Calculated properties

rearranged OH-terminated amorphous Ta2O5 after adsorption of 6.3 HCl/nm², surface unit cell of 1.27 nm² by r2SCAN+rVV10 (remark: a rebuilt layer, which a real surface needn't reach; one patch of a glass that a learned potential made; the starting surface has a lower form) => mean net atomic charge (Bader) of added Cl with 1 Ta neighbours -0.64 e, average Cl–Ta bond length of added Cl bonded to 1 Ta 2.429 Å
fluorinated monoclinic ZrO2(001), with 7.5 bridging F per nm², after replacing 5.6 O per nm² by 2 F each, surface unit cell of 1.07 nm² by r2SCAN+rVV10 => mean atoms-in-molecules (AIM) charge on added F attached to 3 Zr and sitting more than 0.6 Å below the highest of them -0.79 e, mean F–Zr bond distance for added F coordinated to 3 Zr and lying more than 0.6 Å below at least one of them 2.286 Å
initially bare GaAs(110), after adsorbing 13.3 O per nm², 1.35 nm² cell by r2SCAN+rVV10 (remark: a rebuilt layer, which a real surface needn't reach) => ⟨q_Bader⟩ of added O with 1 As and 1 Ga neighbours -1.26 e, mean oxygen–gallium bond length for newly added oxygen bonded to 1 arsenic and 1 gallium 1.825 Å, mean r_O–As for added O bound to 1 As and 1 Ga 1.752 Å
initially unpassivated aluminum (100) surface with iodine adsorbed to an areal density of 6.3 atoms/nm², surface unit cell of 1.27 nm² by r2SCAN+rVV10 (remark: a rebuilt layer, which a real surface needn't reach) => mean net atomic charge (Bader) of added I with 2 Al neighbours -0.71 e, average I–Al bond length of added I bonded to 2 Al 2.778 Å
initially bare α-MoO3(010), after adsorbing 7.0 HCl per nm², 1.29 nm² cell by r2SCAN+rVV10 (remark: a rebuilt layer, which a real surface needn't reach; the slab may be too thin) => mean net atomic charge (Bader) of added Cl with 1 Mo neighbours -0.44 e, average Cl–Mo bond length of added Cl bonded to 1 Mo 2.269 Å
initially bare Ir(100), after adsorbing 3.4 F per nm², 1.18 nm² cell by r2SCAN+rVV10 => mean net atomic charge (Bader) of added F with 2 Ir neighbours -0.59 e, average F–Ir bond length of added F bonded to 2 Ir 2.089 Å
tetragonal SrTiO3(001) with a SrO top layer, initially bare, after 2.5 HBr per nm² are adsorbed, surface unit cell of 1.21 nm² by r2SCAN+rVV10 => mean net atomic charge (Bader) of added Br with 2 Sr neighbours -0.78 e, average Br–Sr bond length of added Br bonded to 2 Sr 3.107 Å
rearranged bare-surface C54-TiSi2(001) with 3.8 N atoms per nm² adsorbed, surface unit cell of 1.57 nm² by r2SCAN+rVV10 (remark: a rebuilt layer, which a real surface needn't reach) => ⟨q_Bader⟩ of added N with 2 Si and 2 Ti neighbours -2.19 e, mean r_N–Si for added N bound to 2 Si and 2 Ti 1.758 Å, mean nitrogen–titanium bond length for newly added nitrogen bonded to 2 silicon and 2 titanium 2.161 Å